r2SCAN+rVV10//rev-vdW-DF2 run on reaction H2* → 2 H* on Ni-terminated δ-Ni2Si(100) (axes b < a < c) precovered with 11.5 H per nm², 1.05 nm² cell (remark: not checked against measurements) finished: reaction energy for separately adsorbed reactants and products = 0.42 eV
r2SCAN on HSE06 geometries run on 4H-silicon carbide, complex of a carbon-on-silicon antisite and chlorine replacing carbon, 4H polytype, charge 0, spin 1/2, on the hexagonal site of C and the quasi-cubic site of Si, about Cs symmetry, nucleus: Cl with 3 Si at 2.18 to 2.51 Å, part of the defect, 2.51 Å from the atom with the most spin (remark: the isotropic part lacks core polarization; in a test radical the isotropic part was over 25% off the all-electron value) finished: ³⁵Cl isotropic hyperfine coupling constant = 32.4 MHz, axial part b of the chlorine-35 hyperfine interaction (where A∥ = a + 2b) = 2.54 MHz
LAK run on Nb on Al's site in a stack of amorphous Al2O3 between Ru(0001) electrodes, 2.1 Å from the electrode's outer plane at interface 1, at a site bonded to 3 O + 2 Ru, 10.5×10¹³ per cm² (remark: one site in one model) finished: number of electrons the electrode gains from the defect, from Bader analysis = 0.18, net Bader charge of the Nb atom = 1.96 e
rev-vdW-DF2 run on HCOOH on Ru(101̄5) at an initial Cp coverage of 1.8 nm⁻², 1.69 nm² cell (remark: this method missed its lab check on clean surfaces; an adsorbed state may be short-lived; the clean surface's cell may differ in width) finished: coverage-induced change in adsorption energy from the clean surface (positive if weaker) = 0.12 eV